DFT results

With r²SCAN shifted to the HSE06 gap, we obtain for monoclinic RuSbTe (P21) a computed onset above band gap of 0.19 eV, an onset of direct absorption at 10 per μm of 1.69 eV, a direct absorption at 589 nm of 24 per μm and an efficiency of an ideal solar cell 0.5 μm thick by direct absorption of 27.1 %. With r²SCAN+rVV10, we obtain for tetragonal BiMg2Rb2As (P4mm) a formation energy of -0.70 eV per atom. With r²SCAN shifted to the HSE06 gap, we obtain for trigonal IrGaLaO6 (P-31c) a computed onset above band gap of 0.24 eV, an onset of direct absorption at 10 per μm of 2.20 eV, a direct absorption at 589 nm of 3.9 per μm and an efficiency of an ideal solar cell 0.5 μm thick by direct absorption of 19.0 %. With DFT-HSE06, we obtain for orthorhombic AuKCO3 (Ibca) a computed least direct gap of 3.30 eV, a computed band gap with spin-orbit coupling of 3.10 eV and a computed least direct gap with spin-orbit coupling of 3.16 eV. With r²SCAN+rVV10, we obtain for monoclinic C19H16BrNO (P21) an electron mass (at 2° from a) of 1.8 m_e and an electron mass (at 2° from the normal to the ab plane) of 20 m_e. Calculations on CsCuIF (P3m1) with DFT-HSE06 yield a computed band gap of 3.01 eV. Calculations on Mo8O23 (P2/c) with r²SCAN+U yield a mean Bader charge (Mo) of 2.85 e and a mean Bader charge (O) of -0.99 e. With DFT-r2SCAN, we obtain for monoclinic TiSmO3Cl (C2/m) a distance to the next valence band of 0.02 eV. With DFT-r2SCAN, we obtain for tetragonal Sn4AgPt3Y2 (P-4m2) (remark: metallic, and in good metals electrons carry most of the heat) a bulk over shear modulus of 5.76, a longitudinal sound speed of 3.68 km/s, a transverse sound speed of 1.38 km/s, a mean sound speed of 1.57 km/s, a Debye temperature of 167 K and a minimum lattice thermal conductivity of 0.46 W/(m K). Calculations on monoclinic RuTaTi4 (C2/m) with DFT-r2SCAN yield a mean Bader charge (Ti) of 0.86 e, a mean Bader charge (Ta) of -0.95 e and a mean Bader charge (Ru) of -2.48 e. Calculations on tetragonal MnCdSrF6 (P42nm) with r²SCAN+U shifted to the HSE06 gap yield a refractive index at long wavelengths of 1.48, an electronic permittivity of 2.18, a refractive index at 589 nm of 1.49, a birefringence at long wavelengths of 0.023, a birefringence at 589 nm of 0.023 and a Abbe number of 66. Calculations on tetragonal Au4PtY5 (P4/mmm) with DFT-r2SCAN yield an interband ε2 (3 eV) of 6.3 and an interband ε2 (5 eV) of 8.2. Calculations on rhombohedral NiGeB2O6 (R-3) with r²SCAN+U shifted to the HSE06 gap yield an onset of direct absorption at 1 per μm of 5.90 eV, a computed onset above band gap of 0.18 eV, an onset of direct absorption at 10 per μm of 6.37 eV, a direct absorption at 589 nm of 0.00 per μm and an efficiency of an ideal solar cell 0.5 μm thick by direct absorption of 0.0 %. With DFT-r2SCAN, we obtain for Sc6Rh2O (P21/c) a nearest neighbours (Sc–O) of 2.19 Å and a nearest neighbours (Sc–Rh) of 2.60 Å. Calculations on trigonal ordered Sn0.5Ge0.5As0.5P0.5 (P3m1) with r²SCAN+rVV10 yield a mean Bader charge (Sn) of 0.77 e, a mean Bader charge (Ge) of 0.53 e, a mean Bader charge (As) of -0.58 e and a mean Bader charge (P) of -0.73 e. With DFT-HSE06, we obtain for gamma-AlBaF5 a computed band gap of 9.79 eV.